DFT results

Within r2SCAN+rVV10, a (100) slab of RuRhNi2 in I-4m2 (3.6 Å thick film) is found to have an E_vac − E_F of 5.11 eV.

Within DFT (r2SCAN), a (10-10) slab of HfPtAl in P-62m (6.1 Å thick film) is found to have an E_vac − E_F of 4.01 eV.

A (110) slab of IrNiCu2 in P4mm (3.7 Å thick film) was studied in MGGAC, where its E_vac − E_F equals 4.97 eV.

Within DFT (r2SCAN), a two-dimensional (2D) nanosheet of ScGeSe3 in Cmc21 (layer number N = 1) (remark: doubtful) is found to have an E_vac − E_F of 5.74 eV.

Within hybrid DFT (HSE06), the (110) surface of RuCo2GeSi2 in P4mm (8.1 Å film) (remark: doubtful) is found to have an E_vac − E_F of 4.77 eV.

A (010)-oriented film of Y3FeAg (approximately 8 Å thick, indexed in the ordered unit cell, with Au on the outermost Ag sites) was studied in hybrid DFT (HSE06) (remark: doubtful), where its E_vac − E_F equals 2.86 eV.

Within DFT-PBEsol, a (0001) slab of Ir2Rh in P-3m1 (13.2 Å thick film) is found to have an E_vac − E_F of 5.62 eV.

A (311)-oriented film of IrSn2 (t ≈ 8 Å, outermost Sn atoms replaced with Pb) was studied in vdW-DF-cx, where its E_vac − E_F equals 4.37 eV.